According to HSE06, HfNH [#216] has an atomic volume of 10 Å3/atom.
According to PBEsol, AlGa2P2As [#8] has a reciprocal of the direction-averaged inverse hole effective mass of 0.234 m_e, a Voigt–Reuss–Hill shear modulus of 47.45 GPa, an isotropic Young's modulus in the Voigt–Reuss–Hill (VRH) scheme of 118.9 GPa, a polycrystalline Poisson's ratio ν (Hill average) of 0.253 and an estimated Vickers hardness (empirical correlation) of 7.165 GPa.
At the AM05 level, Pd3NiPt4Si4 [#121] shows a near-Fermi-level density of states (DOS, window half-width ≈ 0.4 eV) of 0.184 states/eV per atom.
According to rVV10, LiO8 [#2] has an atomic volume of 10 Å3/atom.
According to HSE06, BaY2Ag3 [P4/mmm] has a frequency of the lowest Γ-point optical mode (negative values denote imaginary frequencies) of 47.56 cm^-1.
According to PBE0, Fr2PI3Br2 [#8] has an aggregate shear-wave velocity V_S of 0.920 km/s and a Debye temperature from elastic wave velocities of 83.54 K.
Measurements on InSb (F-43m) find a band gap of 0.18 eV (sphalerite, at Γ). According to HISS, zinc-blende InSb has a calculated VBM–CBM gap of 0.5 eV.
According to PET-OMat-S (machine-learned potential), Pb3S2Se [#15] (-2.4% isotropic strain within the (001) plane) has an E_strained − E_unstrained of 6.416 meV per atom and a mean in-plane normal stress in the tension-positive convention of -1.551 GPa.
Measurements on SnBaP2O8 (C2/m) find an optical gap of 3.65 eV (UV absorption edge, UV-Vis absorption). According to HSE06, yavapaiite-type SnBaP2O8 has a calculated direct band gap of 6.144 eV.
At the LAK level, SnAlO3 [#162] shows a calculated VBM–CBM gap of 3.0 eV.
According to r²SCAN, CaSnO3 [Cmcm] (+2% uniaxial strain along [100]) has a calculated direct band gap of 3.117 eV.
At the OFR2 level, NiAuIn [Imma] (+3% uniaxial strain along [010]) shows a near-Fermi-level density of states (DOS, window half-width ≈ 0.2 eV) of 0.428 states/eV per atom, an E_strained − E_unstrained of 3.620 meV per atom and a uniaxial normal stress (compression negative) of 2.260 GPa.